First-principles data

formula, symmetry, case, method, result
AgIn3As2Te2, "P-4m2, tetragonal", "(100) face, AgInAsTe-terminated, with In2AsTe beneath and, on the other side, In2AsTe-terminated, with AgInAsTe beneath", r2SCAN+rVV10, averaged surface energy E_surf 0.58 J m-2; azimuthally averaged mean surface stress (tensile > 0) 0.5 N/m
La5Si3, "I4/mcm, tetragonal", "(101) face, La-terminated, with La and Si beneath and, on the other side, La-terminated, with Si and La beneath", DFT (r2SCAN), averaged surface energy E_surf 0.92 J m-2; azimuthally averaged mean surface stress (tensile > 0) 0.6 N/m
Sc3CS2, "Immm, orthorhombic", "(011) face, terminated by half a plane of S, with Sc beneath", DFT (r2SCAN), averaged surface energy E_surf 1.25 J m-2; azimuthally averaged mean surface stress (tensile > 0) 1.1 N/m
Pt4B3, "C2/c, monoclinic", "(100) face, Pt-terminated, with B beneath and, on the other side, B-terminated, with Pt beneath", DFT (r2SCAN), averaged surface energy E_surf 1.18 J m-2; azimuthally averaged mean surface stress (tensile > 0) 5.0 N/m
Sr2Cu2CoO2Se2, "I4/mmm, tetragonal", "(103) face, CoO-terminated, with SrCu beneath and, on the other side, SrCu-terminated, with OSe2 beneath", DFT (r2SCAN), averaged surface energy E_surf 0.72 J m-2; E − E_VBM of occupied surface states 0.33 eV; azimuthally averaged mean surface stress (tensile > 0) 0.9 N/m
Ca2MnPt3Ge4, "P-4m2, tetragonal", "(001) face, Ca-terminated, with Ge beneath and, on the other side, Pt-terminated, with 2 Ge beneath", DFT (r2SCAN), averaged surface energy E_surf 1.30 J m-2; azimuthally averaged mean surface stress (tensile > 0) 0.3 N/m
Sr3MoO6, "P21/c, monoclinic", "(001) face, O-terminated, with O and SrMo beneath and, on the other side, O-terminated, with 2 Sr beneath", DFT (r2SCAN), averaged surface energy E_surf 0.85 J m-2; E − E_VBM of occupied surface states 0.47 eV; azimuthally averaged mean surface stress (tensile > 0) 0.5 N/m
MnCu4In, "P63mc, hexagonal", "(10-11) face, terminated by half a plane of Cu, with 2 Cu and In beneath and, on the other side, terminated by half a plane of Cu, with 2 Cu and Mn beneath", DFT (r2SCAN), averaged surface energy E_surf 1.56 J m-2; azimuthally averaged mean surface stress (tensile > 0) 1.3 N/m
Co3Ge4, "C2/m, monoclinic", "(100) face, Ge-terminated, with Co beneath", DFT (r2SCAN), averaged surface energy E_surf 1.42 J m-2; azimuthally averaged mean surface stress (tensile > 0) 0.5 N/m
VMnFeSi, "F-43m, cubic", "(111) face, V-terminated, with Fe beneath and, on the other side, Mn-terminated, with Si beneath", DFT (r2SCAN), averaged surface energy E_surf 3.59 J m-2; azimuthally averaged mean surface stress (tensile > 0) 2.6 N/m
Ti4GeC3, "P63/mmc, hexagonal", "(10-11) face, Ti-terminated, with C (out of TiC), Ge, Ti, Ti, Ti, C, C, TiC, Ti, Ge, C and Ti beneath and, on the other side, Ge-terminated, with Ti, Ti, C, TiC, Ge, C, Ti, Ti, Ti (out of TiC), Ti, C, C, C and TiC beneath", DFT (r2SCAN), averaged surface energy E_surf 2.26 J m-2; azimuthally averaged mean surface stress (tensile > 0) 2.8 N/m
Mg2NiIr5B2, "P4/mbm, tetragonal", "(310) face, B-terminated, with half a plane of Ir and 2 Ir beneath and, on the other side, terminated by half a plane of Ir, with Ir and Mg beneath", DFT (r2SCAN), averaged surface energy E_surf 2.35 J m-2; azimuthally averaged mean surface stress (tensile > 0) 1.8 N/m
MgCu4Sn, F-43m, "(100) surface, ending in Mg over 2 Cu and, on the other side, ending in 2 Cu over Sn", DFT (r2SCAN), averaged surface energy E_surf 1.44 J m-2; azimuthally averaged mean surface stress (tensile > 0) 1.0 N/m
BaGa4, "I4/mmm, tetragonal", "(001) face, Ba-terminated, with Ga beneath and, on the other side, Ga-terminated, with 2 Ga beneath", DFT (r2SCAN), averaged surface energy E_surf 0.97 J m-2; azimuthally averaged mean surface stress (tensile > 0) 0.3 N/m
huntite-type terbium iron borate, -, "(10-11) face, terminated by 2 O, with Fe beneath and, on the other side, O-terminated, with O and B beneath", r2SCAN+U, averaged surface energy E_surf 0.87 J m-2; E − E_VBM of occupied surface states 0.84 eV; azimuthally averaged mean surface stress (tensile > 0) 2.3 N/m
CoNi5, "P4/mmm, tetragonal", "(100) face, terminated by 3 Ni, with CoNi2 beneath and, on the other side, CoNi2-terminated, with 3 Ni beneath", DFT (r2SCAN), averaged surface energy E_surf 2.53 J m-2; azimuthally averaged mean surface stress (tensile > 0) 1.8 N/m
CaAl2SiO6, "C2, monoclinic", "(010) face, terminated by 2 O, with Ca beneath", DFT (r2SCAN), averaged surface energy E_surf 1.64 J m-2; azimuthally averaged mean surface stress (tensile > 0) 1.1 N/m
SnP, I4mm, "(001) surface, ending in P over Sn and, on the other side, ending in Sn over P", DFT (r2SCAN), averaged surface energy E_surf 0.66 J m-2; azimuthally averaged mean surface stress (tensile > 0) -1.9 N/m
Cu6Zn3Sn3Se4S8, "Cm, monoclinic", "(010) face, terminated by Cu2S2 (out of Cu6S6), with Zn3Sn3Se4S2 beneath and, on the other side, terminated by Cu4S4 (out of Cu6S6), with Zn3Sn3Se4S2 beneath", DFT (r2SCAN), averaged surface energy E_surf 0.47 J m-2; azimuthally averaged mean surface stress (tensile > 0) 0.5 N/m
MnGa4, "Im-3m, cubic", "(110) face, terminated by 2 Ga, with MnGa2 beneath and, on the other side, MnGa2-terminated, with 2 Ga beneath", DFT (r2SCAN), averaged surface energy E_surf 1.34 J m-2; azimuthally averaged mean surface stress (tensile > 0) -0.1 N/m
PrMn2Si2, "I4/mmm, tetragonal", "(001) face, Pr-terminated, with Si beneath and, on the other side, Si-terminated, with 2 Mn beneath", DFT (r2SCAN), averaged surface energy E_surf 1.63 J m-2; azimuthally averaged mean surface stress (tensile > 0) 0.4 N/m
Pd4Se, P-421c, "(100) surface, ending in Pd over Pd and Pd and, on the other side, ending in Se over Pd", DFT (r2SCAN), averaged surface energy E_surf 1.19 J m-2; azimuthally averaged mean surface stress (tensile > 0) 1.4 N/m
Sr2IrO4, I4/mmm, "(101) surface, ending in half a plane of O over IrO and, on the other side, ending in half a plane of O over Sr", DFT (r2SCAN), averaged surface energy E_surf 1.18 J m-2; azimuthally averaged mean surface stress (tensile > 0) 0.2 N/m
ThRhSi3, "I4mm, tetragonal", "(101) face, Th-terminated, with Si beneath and, on the other side, Si-terminated, with Si and Rh beneath", DFT (r2SCAN), averaged surface energy E_surf 1.60 J m-2; azimuthally averaged mean surface stress (tensile > 0) 1.1 N/m
CsTiF4, P4/nmm, "(100) surface, ending in half a plane of CsF over F", r2SCAN+U, averaged surface energy E_surf 0.48 J m-2; E − E_VBM of occupied surface states 0.58 eV; azimuthally averaged mean surface stress (tensile > 0) 0.0 N/m
Ba4InP4, "P42/nmc, tetragonal", "(001) face, terminated by half a plane of In, with 2 Ba beneath", r2SCAN+rVV10, averaged surface energy E_surf 0.66 J m-2; azimuthally averaged mean surface stress (tensile > 0) 0.6 N/m
hexagonal yttrium disilicide, -, "(0001) face, terminated by 2 Si, with Y beneath and, on the other side, Y-terminated, with 2 Si beneath", DFT (r2SCAN), averaged surface energy E_surf 1.37 J m-2; azimuthally averaged mean surface stress (tensile > 0) 1.7 N/m
NiPtF2, "R-3m, rhombohedral", "(0001) face, F-terminated, with Ni beneath and, on the other side, Pt-terminated, with F beneath", r2SCAN+rVV10, averaged surface energy E_surf 0.17 J m-2; work of cleavage 21.2 meV/Å²; azimuthally averaged mean surface stress (tensile > 0) 0.1 N/m
AlCr5Se8, "F-43m, cubic", "(111) face, terminated by half a plane of Cr, with Al beneath and, on the other side, terminated by half a plane of Cr, with Cr and 4 Se beneath", DFT (r2SCAN), averaged surface energy E_surf 0.65 J m-2; azimuthally averaged mean surface stress (tensile > 0) 0.5 N/m
Pd3S, "Cmcm, orthorhombic", "(001) face, Pd-terminated, with Pd2S beneath and, on the other side, Pd2S-terminated, with Pd beneath", DFT (r2SCAN), averaged surface energy E_surf 1.06 J m-2; azimuthally averaged mean surface stress (tensile > 0) 0.8 N/m
ZrTa4Nb5, P4/mmm, "(100) surface, ending in ZrTa4 over 5 Nb and, on the other side, ending in 5 Nb over ZrTa4", DFT (r2SCAN), averaged surface energy E_surf 2.36 J m-2; azimuthally averaged mean surface stress (tensile > 0) 1.0 N/m
Hf3GeO8, I-42m, "(112) surface, ending in 2 O over O and, on the other side, ending in O over O and 2 O", DFT (r2SCAN), averaged surface energy E_surf 1.45 J m-2; E − E_VBM of occupied surface states 0.36 eV; E_CBM − E_SS (lowest unoccupied surface state) 0.60 eV; azimuthally averaged mean surface stress (tensile > 0) 4.2 N/m